First-principles data

PBE0-D3(BJ) predicts that gaseous W(O)Me4 has a W-O distance (centre to ligand) of 1.687 Å, a shortest W-C distance (centre to ligand) of 2.129 Å, a longest W-C distance (centre to ligand) of 2.170 Å, an intrinsic atomic orbital charge on the central W of 1.76 e and a Bader charge on the central W of 2.45 e.
PBE0-D3(BJ) predicts that gaseous WO(NEt2)4 has a W-O distance (centre to ligand) of 1.706 Å, a W-N distance (centre to ligand) of 1.996 Å, an intrinsic atomic orbital charge on the central W of 1.68 e and a Bader charge on the central W of 2.75 e.
B3LYP-D4/C-PCM gives transition state 1 in the aqueous-phase W–O scission of the WO3 model cluster WO2(OH)-OWO2OH by H2SO4 (3 further explicit waters, etchant at 1 mol/L, its parts already together, a path on which the metal first binds the new group; at this point: W-O forms) a W-O distance (bond to the leaving group) of 1.942 Å, a magnitude of the imaginary frequency of 51 cm-1, a W-O distance (forming bond) of 3.161 Å and an angle between the forming bond and the bond to the leaving group of 85 degrees.
ωB97X-D3(BJ) predicts that gaseous WOBr2 (name: dibromooxotungsten) (remark: a ground state's spin is unsure) has a W-O distance of 1.671 Å, a W-Br distance (center to ligand) of 2.412 Å, a Br-W-Br angle of 123 degrees and a Br-W-O angle of 119 degrees.